Calculated properties

1. the reaction NH3* → NH2* + H* on Ru(0001) precovered with 1.9 chd per nm², 1.59 nm² cell, chd: 1,3-cyclohexadiene: r2SCAN+rVV10//rev-vdW-DF2 (remark: not checked against measurements) reaction energy (each species adsorbed separately) -0.32 eV
2. gas-phase bond fission of AsClBr$_{2}$ yielding AsClBr + Br: ωB97M-V//ωB97X-D3(BJ) (remark: not checked against measurements) bond dissociation energy at 0 K 2.46 eV
3. non-crystalline In-Zn oxide of metal composition In:Zn = 1:3, O atom (bonded to 2 In and 1 Zn; 3.55 Å from the defect) at an O vacancy holding one H (charge -1; as H on metal; the missing O was bonded to 2 In and 2 Zn; nearest metals Zn at 1.8 Å, In at 2.0 Å, In at 2.3 Å, Zn at 2.4 Å and Zn at 3.3 Å): HSE06 on r2SCAN geometries (remark: such values missed their lab check; a learned potential made the glass; it may ionize in a larger cell; metals trap two of the electrons, and in HSE06 such forms are almost never as stable as charge +1) quadrupole coupling C_Q of ¹⁷O 5.00 MHz
4. gas-phase dissociation Se(NHMe)2⁺ → Se(NHMe)⁺ + NHMe: ωB97M-V//ωB97X-D3(BJ) (remark: not checked against measurements) dissociation energy at 0 K 2.56 eV
5. Al_3/β-Si$_{3}$N$_{4}$(0001) (bare surface), lowest form found, unreacted with the surface: PBEsol (remark: the same calculation in r2SCAN+rVV10 missed its lab check; the surface is metastable, as it has a lower form) binding energy per atom against isolated adatoms (positive if bound) -0.20 eV, energy to detach one atom as an isolated adatom 0.35 eV, energy per atom relative to the bulk metal -0.86 eV, binding energy per atom against free atoms (positive if bound) 4.67 eV
6. AlRu (Pm$\bar{3}$m), Mn diffusing by the vacancy mechanism, on Ru's site, paired with a vacancy of Ru: PBEsol on r2SCAN geometries (remark: the same calculation in r2SCAN missed its lab check; an upper bound) activation energy of diffusion at a fixed vacancy concentration 2.31 eV
7. NiCl$_{2}$ (10$\bar{1}$4), reaction Ni(py)* + 2 Cl* → Ni vacancy + NiCl2(py)(g) (py = pyridine) at a top Ni atom (originally bonded to 5 Cl), 1.44 nm² cell: ωB97M-V//r2SCAN+rVV10 (remark: not checked against measurements) desorption energy of the etch product 3.43 eV
8. aqueous-phase [Co(C$_{2}$O$_{4}$)(OH)(H$_{2}$O)$_{3}$]−, octahedral, quartet, ligand bound by 2 carboxyl O; ligand, in any protonation state: oxalate: ωB97M-V/SMD//B3LYP-D4 with no outer waters Wiberg bond order from Co to the ligand's carboxyl O 0.17, Wiberg bond order from Co to hydroxide 0.33, Wiberg bond order from Co to water 0.12
9. free-standing ZrO$_{2}$ slab (parent phase: polar orthorhombic Pca21, orientation: (001), cation layers: 6), polar axis c, with 1 NH3 taken up on each face per 27 Å² cell, faces named by its polarization as cut: r2SCAN+rVV10 (remark: not checked against measurements; the film left that phase as it relaxed, and what it became depends on the search; sensitive to the arrangement of H; the k-mesh can miss a band edge) ionisation energy (polarization's positive face) 5.48 eV, ionisation energy (polarization's negative face) 5.48 eV, electron affinity (polarization's positive face) 1.58 eV, electron affinity (polarization's negative face) 1.58 eV, calculated band gap (counting any surface states) 3.90 eV
10. Cl substituting for Al at the Σ3 (112)[1$\bar{1}$0] symmetric tilt grain boundary in NiAl with the CsCl structure, one solute atom per 0.80 nm²: RPBE (remark: not checked against measurements) segregation energy from a substitutional site in bulk NiAl (negative if bound) (most stable site) -0.65 eV
11. monoclinic HfO2 (P21/c), Y on Hf's site next to a vacancy of O, charge 0, spin 1/2, on the O site with 3 Hf at a mean 2.08 Å, about C1 symmetry, nucleus: O with 3 Hf at 2.05 to 2.11 Å, 2.11 Å from the atom with the most spin: HSE06 (remark: the sign means little, as η is near 1) quadrupole coupling eQVzz/h of ¹⁷O 1.37 MHz, field-gradient asymmetry η 0.93
12. gaseous Ni(CO)2(thf), name: dicarbonyl(tetrahydrofuran)nickel: binary-encounter-Bethe (BEB) theory on Hartree-Fock orbitals with an ωB97M-V threshold (remark: not checked against measurements; its ionization threshold is unsure; Hartree-Fock's electronic state may differ from DFT's) electron-impact ionization rate coefficient (Maxwellian electrons, kT = 2 eV) 4.7e-16 m³/s, electron-impact ionization rate coefficient (Maxwellian electrons, kT = 3 eV) 2.9e-15 m³/s, electron-impact ionization rate coefficient (Maxwellian electrons, kT = 5 eV) 1.8e-14 m³/s, electron-impact ionization rate coefficient (Maxwellian electrons, kT = 10 eV) 1.1e-13 m³/s
13. B-doped monoclinic Hf$_{0.5}$Zr$_{0.5}$O$_{2}$ (P21/c) with B on 12.5% of cation sites and charge-compensating vacancies on 3.12% of O sites, stress-free, one quasi-random Hf14Zr14B4O62 cell: HSE06 (remark: not checked against measurements) shortest edge of the pseudocubic cell 5.147 Å, middle edge of the pseudocubic cell 5.150 Å, longest edge of the pseudocubic cell 5.293 Å
14. ClF3 adsorbed on Mo(110), with half a layer of O in threefold hollows (2×1), coverage 0.89 per nm², reacted: split into Cl (on Mo) and 3 × F (on Mo), 3 Cl-F bonds opened: r2SCAN+rVV10 nonlocal dispersion term of the adsorption energy -0.48 eV
15. GaInO$_{4}$Zn (R3m), Ti replacing Zn (Ti$_{\mathrm{Zn}}$): r²SCAN (remark: the spin is unsure) unpaired electrons (charge +2) 0.0, unpaired electrons (charge +1) 1
16. GaN, Ni replacing Ga (Ni$_{\mathrm{Ga}}$), neutral, 3 unpaired electrons, 1e20 defects/cm³: PBEsol (partly with r2SCAN force constants) + T-matrix and Boltzmann transport (remark: the same calculation in r2SCAN missed its lab check; leaves out scattering by the defect's spin or reorientation) lattice thermal conductivity at 300 K (perpendicular to c) 195 W/(m K), lattice thermal conductivity at 300 K (along c) 195 W/(m K)